Simulation summary

r²SCAN+U gives Mn7O12 (space group P-1) a ΔEf of -1.92 eV per atom.